First-principles data

Crystal & System & Method & Remark & Result \\
\hline
Si(100) 2×1 with both atoms of every dimer bearing one H & etch step Cl(g) → Cl (on its neighbour Si), with the surface's Si-Si parted (the first reaction of Cl• near the Si-Si back bond of (*Si)2(*SiH)SiCl), 1.18 nm² surface cell & r2SCAN+rVV10 & this method missed its lab check on barriers; a barrierless path may exist; another bond may react more easily; its electronic state is in doubt; semilocal DFT tends to lower or remove radicals' barriers; the etchant has already bound at the start; the path was followed in a higher electronic state; the saddle may be that of another motion; without the halogen atom's spin-orbit coupling & transition-state energy (relative to the separated reactants) -1.48 eV \\
amorphous Si2N2O with NH2, OH and NH surface densities of 1.7, 3.4 and 3.4 nm⁻², respectively & etch step (*NH)(*O)SiF2 + HF(g) + NH3(g) → (*NH)SiF3 + *OH + NH3(g) (HF breaking the Si-O back bond, with NH3 as the proton's relay; once the site has reacted with 1 HF), at the Si initially bonded to F at 1.58 and 1.60 Å, O at 1.62 Å and N at 1.68 Å, breaking its 1.62 Å bond, 1.18 nm² cell & r2SCAN+rVV10 & this method missed its lab check on barriers; a higher saddle may lie on the way; its edge-sharing tetrahedra may be unusually reactive; one patch of a glass that a learned potential made; one site of one small amorphous model; the surface is metastable, as it has a lower form & transition-state energy (relative to the separated reactants) 0.04 eV; reverse barrier (from the adsorbed products) 0.81 eV \\
hydrogenated a-SiC containing 42 atom % H (Si40C44H60 supercell) & reaction Si-H + HBr → Si-Br + H2 of one molecule with one Si-H bond, for one typical 1.48 Å Si–H bond, with the attacked Si bonded to 1 H, 1 C and 2 Si, and the leaving H to 1 Si & rev-vdW-DF2 on r2SCAN+rVV10 geometries & barely checked against measurements; the glass is a bond-switching model; probably about 0.2 eV too low, to judge by coupled cluster on molecules; the highest of 2 saddles; includes a lasting rearrangement of the glass; a higher saddle may lie on the way & transition-state energy (relative to the free gas and the empty glass) 1.60 eV \\
glassy La2Si2O7 & reaction Si-O + HBr → Si-Br + H-O of one molecule with one Si-O bond, lowest located in a site search for this bond type & r2SCAN on r2SCAN+rVV10 geometries & barely checked against measurements; a learned potential made the glass; probably about 0.2 eV too low, to judge by coupled cluster on molecules; the search is unsure in glasses with a metal; the molecule may have easier ways to react & transition-state energy (relative to the free gas and the empty glass) 1.67 eV \\